Calculated properties

We ran DFT (PBEsol) on a thin (11-20)-oriented layer of TiAgIn (about 9 Å thick) and found that its unit-cell edge length a is 5.835 Å, its lattice constant b is 8.035 Å, its ⟨dNN⟩ is 2.783 Å and its out-of-plane distance between the outermost atoms is 7.423 Å.

When a potassium dopant on a lithium site (site 2 of 2) in Föppl-structure lithium peroxide (1 in 16) is calculated with DFT (r2SCAN), the unit-cell edge length a is 3.284 Å, the cell length c is 7.609 Å, the mean distance between the dopant and its 6 nearest neighbours is 2.297 Å and the ΔV_atom/V_atom is 11.57 %.

We ran DFT (r2SCAN) on Fe substituting for Mo in MoIr3 (space group P63/mmc) (1 in 6) and found that its unit-cell edge length a is 5.497 Å, its cell length c is 4.394 Å, its mean distance between the dopant and its 12 nearest neighbours is 2.735 Å and its ΔV_atom/V_atom is -0.564 %.

We ran DFT (r2SCAN) on AuSi7C8 (space group Cm) (close pair) and found that its unit-cell edge length a is 10.38 Å, its lattice constant b is 12.39 Å, its cell length c is 7.456 Å and its shortest Au···Au pair distance d_min is 2.836 Å.

When substitutional lithium (site 2 of 3) in open-framework silicon (Si24) (space group Cmcm) (1 in 36) is calculated with DFT (PBEsol), the unit-cell edge length a is 3.749 Å, the lattice constant b is 10.67 Å, the cell length c is 12.58 Å, the mean distance between the dopant and its 4 nearest neighbours is 2.699 Å and the ΔV_atom/V_atom is -2.891 %.

We ran DFT (r2SCAN) on a mercury dopant on an aluminum site (site 5 of 5) in Ni2Al9 (space group P21/c) (1 in 36) and found that its unit-cell edge length a is 6.176 Å, its lattice constant b is 6.269 Å, its cell length c is 8.586 Å, its mean distance between the dopant and its 2 nearest neighbours is 2.651 Å and its ΔV_atom/V_atom is 1.067 %.

We ran DFT (r2SCAN) on La2AgGa2 (space group P4/mbm) and found that its unit-cell edge length a is 7.279 Å, its cell length c is 4.743 Å, its crystallographic density Dx is 6.941 g/cm³, its ⟨dNN⟩ is 2.909 Å and its shortest nearest-neighbor distance is 2.716 Å.

We ran DFT (r2SCAN) on a phosphorus dopant on a germanium site (site 3 of 10) in Ge10Si5C (space group Pm) (1 in 20) and found that its unit-cell edge length a is 6.622 Å, its lattice constant b is 3.908 Å, its cell length c is 12.64 Å, its mean separation between the doped site and its nearest neighbour (NN) is 1.772 Å and its ΔV_atom/V_atom is 0.526 %.